First-principles data

Formula & Space group & System & Theory & Remark & Result \\
\hline
W & Im$\bar{3}$m & substitutional Cr (W site) at the 1/2⟨111⟩ dislocation of screw character, b = 1/2⟨111⟩, line direction ⟨111⟩, defect spacing of 8.2 Å along the line & r2SCAN on PBEsol geometries & this method missed its lab check & defect–dislocation binding energy, positive for attraction 0.17 eV \\
Ir & Fm-3m & Nb on Ir's site at the 1/2⟨110⟩ edge dislocation, Burgers vector 1/2⟨110⟩, line along ⟨112⟩, glide plane (111), one defect per 9.4 Å of line & DFT-PBEsol & the same calculation in r2SCAN missed its lab check in other metals & defect–dislocation binding energy, positive for attraction 0.66 eV \\
Rh & Fm$\bar{3}$m & substitutional Co (Rh site) at the 1/2⟨110⟩ dislocation of edge character, dislocation with b = 1/2⟨110⟩ lying along ⟨112⟩ in the (111) slip plane, defect–image distance 9.3 Å along the line & RPBE on PBEsol geometries & the same calculation in r2SCAN missed its lab check in other metals & defect–dislocation binding energy, positive for attraction 0.25 eV \\
Si & Fd$\bar{3}$m & O interstitial at the perfect screw dislocation, Burgers vector 1/2⟨110⟩, line along ⟨110⟩, core structure: glide set, reconstructed with a double period, one defect per 15.4 Å of line & HSE06 on r2SCAN geometries & the same calculation in r2SCAN missed its lab check; the clean core has a lower form, which was corrected for & E$_b$ to the dislocation (E$_b$ > 0 attractive), E$_F$ − E$_{VBM}$ = 0.22 eV 1.35 eV; E$_b$ to the dislocation (E$_b$ > 0 attractive), E$_F$ − E$_{VBM}$ = 0.95 eV 1.35 eV \\
SiC & F$\bar{4}$3m & N_C substitutional defect in the C core of a pure-edge Lomer dislocation, Burgers vector 1/2⟨110⟩, line along ⟨110⟩, glide plane (001), core structure: 5/7 ring, one defect per 12.3 Å of line & DFT-r2SCAN & this method missed its lab check in Si; the crystal between the cell's cores is strongly sheared & binding energy to the dislocation in charge state +1 (positive = attractive) 0.95 eV \\
GaAs & F$\bar{4}$3m & carbon on the arsenic sublattice at the As core of an undissociated 60° perfect dislocation, Burgers vector 1/2⟨110⟩, line along ⟨110⟩, glide plane (111), core structure: glide set, with a 5/7 ring and a single period, one defect per 16.0 Å of line & DFT-r2SCAN & this method missed its lab check in Si; includes the potential of a charged line, which depends on the cell & E$_b$ to the dislocation (E$_b$ > 0 attractive), E$_F$ − E$_{VBM}$ = 0.16 eV 1.03 eV; E$_b$ to the dislocation (E$_b$ > 0 attractive), E$_F$ − E$_{VBM}$ = 0.72 eV 0.59 eV \\
Cu & Fm$\bar{3}$m & substitutional Au (Cu site) at the 1/2⟨110⟩ dislocation of edge character, dislocation with b = 1/2⟨110⟩ lying along ⟨112⟩ in the (111) slip plane, defect–image distance 8.7 Å along the line & DFT-PBEsol & the same calculation in r2SCAN missed its lab check & defect–dislocation binding energy, positive for attraction 0.27 eV \\
GaN & P63mc & As on N's site at the threading screw (c-type) dislocation, Burgers vector [0001], line along [0001], lowest core structure found, one defect per 10.4 Å of line & DFT-r2SCAN & this method missed its lab check in Si & defect–dislocation binding energy at midgap E$_F$, q = +2 at the core and q = 0 in the bulk, positive for attraction 3.28 eV; binding energy to the dislocation in charge state +1 (positive = attractive) 4.50 eV; binding energy to the dislocation in charge state 0 (positive = attractive) 3.15 eV \\
GaP & F$\bar{4}$3m & substitutional As on the P site at the Ga core of the Lomer edge dislocation, Burgers vector 1/2⟨110⟩, line along ⟨110⟩, glide plane (001), core structure: 5/7 ring, one defect per 15.4 Å of line & HSE06 on r2SCAN geometries & the same calculation in r2SCAN missed its lab check in Si; the crystal between the cell's cores is strongly sheared & binding energy to the dislocation in charge state 0 (positive = attractive) 0.40 eV \\
Ru & P6$_3$/mmc & Cu substituting for Ru at an ⟨a⟩-type edge dislocation on the prismatic plane, 1/3⟨11-20⟩(1$\bar{1}$00) slip system, line direction ξ = [0001], 1 defect per 8.5 Å of line length & r2SCAN on PBEsol geometries & this method missed its lab check in other metals & defect–dislocation binding energy, positive for attraction 0.81 eV \\
Ge & Fd$\bar{3}$m & Cu interstitial at the perfect screw dislocation, Burgers vector 1/2⟨110⟩, line along ⟨110⟩, core structure: glide set, reconstructed with a double period, one defect per 16.1 Å of line & HSE06 on r2SCAN geometries & the same calculation in r2SCAN missed its lab check in Si; the clean core has a lower form, which was corrected for; an electronic state is unsure & E$_b$ to the dislocation (E$_b$ > 0 attractive), E$_F$ − E$_{VBM}$ = 0.17 eV 0.60 eV; E$_b$ to the dislocation (E$_b$ > 0 attractive), E$_F$ − E$_{VBM}$ = 0.42 eV 0.67 eV \\
Ni & Fm-3m & Mo on Ni's site at the 1/2⟨110⟩ edge dislocation, Burgers vector 1/2⟨110⟩, line along ⟨112⟩, glide plane (111), one defect per 8.7 Å of line & RPBE & the same calculation in r2SCAN missed its lab check & defect–dislocation binding energy, positive for attraction 0.29 eV \\
Al & Fm-3m & Ni on Al's site at the 1/2⟨110⟩ edge dislocation, Burgers vector 1/2⟨110⟩, line along ⟨112⟩, glide plane (111), one defect per 9.8 Å of line & RPBE on PBEsol geometries & the same calculation in r2SCAN missed its lab check & defect–dislocation binding energy, positive for attraction 0.30 eV \\
Mo & Im$\bar{3}$m & Ag_Mo at a ⟨100⟩-type edge dislocation, b = ⟨100⟩, line direction ⟨011⟩, slip plane (011), defect spacing of 8.9 Å along the line & DFT-PBEsol & the same calculation in r2SCAN missed its lab check in other metals & defect–dislocation binding energy, positive for attraction 1.31 eV \\